Simulation summary

Calculations on the recoil ejection of O from the surface of clean m-ZrO₂(1̄11) (O on top of the slab, bound to the surface by 2 O-Zr bonds, kicked 50° off the outward normal along a random unobstructed azimuth, 1.33 nm² lateral cell, 0 K) with r2SCAN molecular dynamics (remark: not checked against measurements) yield an outward E_kin of O after escape (estimate for 16.78 eV recoil) of 0.17 eV, an outward E_kin of O after escape (estimate for 18.59 eV recoil) of 0.91 eV and an outward E_kin of O after escape (estimate for 20.99 eV recoil) of 1.89 eV.